Simulation summary

compound	symmetry	case	functional	remark	result
melt-quenched amorphous InGaZnO4 (quench rate 270 K/ps)	-	Zn atom (bonded to 4 O; 3.71 Å from the defect) at an O vacancy (charge 0; the missing O was bonded to 2 In and 1 Zn; nearest metals Zn at 1.7 Å, In at 1.8 Å, In at 2.3 Å, Ga at 3.2 Å and Ga at 3.2 Å)	HSE06 on r²SCAN geometries	such values missed their lab check; a learned potential made the glass	C_Q(⁶⁷Zn) 24.6 MHz
shorted MIM capacitor with a monoclinic (P21/c) Hf0.5Zr0.5O2(001) dielectric and Mo(110) electrodes	-	8 cation planes thick, ordered alloy, clamped to the polar phase's lattice, twofold axis a along the polar phase's long axis, bcc Mo strained to fit the film, abrupt single-domain model	r²SCAN+rVV10	not checked against measurements	change in the capacitor's total energy on going from the polar film to this phase -10 meV per formula unit; part of the energy relative to the polar capacitor that comes from the two interfaces and the field 0.23 J/m²
AlF on Al-terminated Al3Ti(110)	-	-	detailed balance with unit sticking on optB88-vdW//rev-vdW-DF2	the same calculation in rev-vdW-DF2 missed its lab check on binding energies	base-10 logarithm of the desorption rate constant in s⁻¹ at 200 °C -2.7; base-10 logarithm of the desorption rate constant in s⁻¹ at 300 °C 0.4; base-10 logarithm of the desorption rate constant in s⁻¹ at 400 °C 2.6
amorphous 1:3:6 indium-gallium-zinc oxide	-	O atom (bonded to 1 Ga and 2 Zn; 3.00 Å from the defect) at interstitial H (charge +1; as a hydroxyl; nearest metals Ga at 2.4 Å, Zn at 2.4 Å, Ga at 2.6 Å, In at 2.9 Å and Ga at 3.1 Å)	DFT-r2SCAN	such values missed their lab check; a learned potential made the glass	¹⁷O QCC (C_Q) 5.05 MHz; EFG tensor asymmetry 0.60
SiMe4 adsorbed on hydroxylated bixbyite Y2O3(111), with 3.1 bridging OH per nm²	-	molecular adsorption, coverage 0.52 nm⁻²	ωB97M-V//r²SCAN+rVV10	not checked against measurements	ΔE_ads (negative means binding) -0.61 eV
As_2O≡Ga• defect near the interface of Al2O3 on cation-ended In0.5Ga0.5As(001)	-	0.5 Å into the In0.5Ga0.5As from interface 1, the upper cation-terminated (001) face of In0.5Ga0.5As against Al2O3, total charge 0, reaction: Ga-H → bare Ga + H in a nearby bond	RPBE + transition-state theory with a kT/h prefactor	one path at one site in one model; the bonds that change differ from those named; the products have a lower arrangement; not checked against measurements	decadic logarithm of the ZPVE-corrected rate constant of the reverse reaction in s⁻¹ at 125 °C 8.9; decadic logarithm of the ZPVE-corrected rate constant of the reverse reaction in s⁻¹ at 400 °C 10.7
electron-induced ion-pair dissociation of gaseous Si(SiH3)F3 into SiH3⁺ and SiF3⁻	-	-	ωB97M-V//ωB97X-D3(BJ)	not checked against measurements	reaction threshold energy from thermochemistry at 0 K 9.03 eV
reaction SeCl(SH)(g) + e⁻ → Se(SH)⁻(g) + Cl(g)	-	-	ωB97M-V//ωB97X-D3(BJ)	not checked against measurements	reaction threshold energy from thermochemistry at 0 K 0.46 eV
ABC-type thermal ALD of Rh on Rh(111) with Rh(EtCp)(chd) (A), O2 (B) and H2 (C)	-	doses: 10 Pa for 2 s then 100 Pa for 10 s then 100 Pa for 10 s, with 5 s purges, chd: 1,3-cyclohexadiene	a mean-field microkinetic model on r²SCAN+rVV10//rev-vdW-DF2 (worse than guessing on published processes)	this model missed its lab check; the model has no sink for the precursor's carbon, so any that stays limits growth; the slab's lower magnetic state isn't used; self-limited growth	net Rh gain per ALD cycle at a substrate temperature of 200 °C 2.6 atoms/nm²; net Rh gain per ALD cycle at a substrate temperature of 300 °C 2.8 atoms/nm²; net Rh gain per ALD cycle at a substrate temperature of 400 °C 2.0 atoms/nm²
SiH2(NEt2)2 adsorbed on Si(111), with one H on each top Si atom	-	molecular adsorption, coverage 0.65 nm⁻²	ωB97M-V//r²SCAN+rVV10	not checked against measurements	ΔE_ads (negative means binding) -0.67 eV
cubic zinc-blende Al0.75Sc0.25N with 2.08% of the cations substituted by Y	-	0 GPa, Al35Sc12YN48 quasirandom supercell, single configuration	HSE06 on r²SCAN+rVV10 geometries	this method missed its lab check	calculated band gap (counting any defect levels) 4.0 eV
amorphous HfO2 with 6.7 OH/nm²	-	reaction [C2H2N3]* + Hf(NMe2)4 → NMe2* + [C2H2N3]Hf(NMe2)3* (Hf(NMe2)4 = tetrakis(dimethylamido)hafnium) at a full inhibitor layer of 1,2,4-triazole (bound by triazole + OH* → C2H2N3* + H2O; 4.2 per nm²), supercell area of 1.19 nm²	HSE06-D3(BJ)//r²SCAN+rVV10	not checked against measurements; an unconfirmed saddle; one patch of a glass that a learned potential made	transition-state energy relative to the separated reactants -0.05 eV; activation barrier relative to the adsorbed state 1.26 eV
T′-La2PdO4	I4/mmm	r2SCAN structure	r²SCAN + Boltzmann transport with a constant relaxation time	this method missed its lab check on Hall coefficients for a constant mean free path; it has a gap, or nearly one, in some functional, so may be no metal; the mean Hall coefficient's sign depends on the scattering that is assumed; may not be converged; so anisotropic that a polycrystal's value can lie far from the mean; numerically unsure, as it hardly conducts in one direction	weak-field ordinary Hall coefficient at 295 K with the magnetic field along the a axis 3.63 ×10⁻¹⁰ m³/C; low-field ordinary R_H (295 K, H ∥ c) -34.2 ×10⁻¹⁰ m³/C; 295 K ordinary Hall coeff. (low field, avg. over directions, − for electrons, + for holes) -8.98 ×10⁻¹⁰ m³/C
SiO2 on Si3N4 (model 2)	-	Si atom (bonded to 3 N at 1.79 to 1.97 Å; 0.0 Å from the defect's centre; 2.5 Å into the amorphous Si3N4 from the interface) at a Si dangling bond (backed by three N) (charge -1; 2.5 Å into the amorphous Si3N4 from the interface) in a stack	DFT-HSE06	one small model of the interface	q_Si (IAO, ground state) 0.60 e
amorphous 4:1:1 indium-gallium-zinc oxide	-	In atom (bonded to 5 O; 3.55 Å from the defect) at interstitial H (charge -1; as a hydroxyl; nearest metals Zn at 2.3 Å, In at 2.5 Å, In at 2.6 Å, In at 2.6 Å and In at 2.8 Å)	LAK on r²SCAN geometries	such values missed their lab check, which had only other elements; a learned potential made the glass; it may ionize in a larger cell; metals trap two of the electrons, and in HSE06 such forms are almost never as stable as charge +1	¹¹⁵In quadrupole coupling C_Q (eQV_zz/h) -224 MHz
Re	P63/mmc	shear displacement of 1/3[-12-10] across the (10-11) slip plane	PBEsol on r²SCAN geometries	not checked against measurements	unstable stacking fault energy γ_usf with in-plane relaxation also allowed 1277 mJ/m²